First-principles data

cubic Ge(110)/orthorhombic V2MoO8(010) junction by r2SCAN+rVV10 with HSE06 band edges => valence offset (film less substrate) 1.52 eV, conduction offset (film less substrate) 0.25 eV
Ge0.125Si0.875/Ge0.4375Si0.5625 interface, (001) orientation, at the in-plane lattice constant of Si0.75Ge0.25 by HSE06+SOC => electron barrier from the first layer into the second 0.208 eV, hole barrier from the first layer into the second -0.269 eV, theoretical first layer's gap 0.997 eV, theoretical second layer's gap 0.936 eV